With CHGNet 0.3.0 (machine-learned potential), we obtain for ordered Ga0.4Al0.6As (space group I-4m2) a cell volume per atom of 24 Å^3/atom.

Calculations on HfVO4 (space group Cmmm) (+0.8% axial strain in the [100] direction) with SevenNet-0 (machine-learned potential) yield a cell volume per atom of 12 Å^3/atom.

Calculations on MgLa2CrO6 (space group R-3) with DFT-PBE yield a cell volume per atom of 12 Å^3/atom.

With SevenNet-l3i5 (machine-learned potential), we obtain for Zn2InAlO5 (space group P63/mmc) a cell volume per atom of 12 Å^3/atom.